Simulation summary

[r2SCAN+U] ZrMoO4 (C2/m): K0 = 222 GPa
[r2SCAN] TiFeCo2Ir2Ga2 (P-4m2): Js = 0.66 T, degree of spin polarisation at the Fermi energy = 100 %